Crystal & Space group & Method & Remark & Heat of formation [eV per atom] \\
\hline
Ag2CdSiTe4 & I-42m, no. 121 & r²SCAN+SOC & - & -0.21 \\
Ca4As2ClBr & P2/m, no. 10 & HSE06 hybrid DFT & - & -1.75 \\
Ba2CuZn & R3m, no. 160 & r2SCAN meta-GGA & - & -0.12 \\
Rh2PtCu3 & Amm2 & r²SCAN+SOC & - & 0.02 \\
SnZnSe2 & Cm, no. 8 & WC & - & -0.41 \\
ZrWMo2Si8 & P4/mmm, no. 123 & MS0 & - & -0.23 \\
Hg5S2Se3 & I-4m2, no. 119 & DFT (PBEsol) & - & -0.20 \\
Mg2CuAlSe4 & I-42m & SOGGA & - & -0.82 \\
Li2ZrF6 & P-31m & SCAN & - & -3.72 \\
SnPtO4 & Cmmm, no. 65 & r2SCAN meta-GGA & - & -1.24 \\
MgTiAuPt & F-43m, no. 216 & DFT-LDA & doubtful: it includes the strain energy of another functional's geometry & -0.69 \\
TiMoCSi & Pmm2, no. 25 & vdW-DF2 & - & -0.10 \\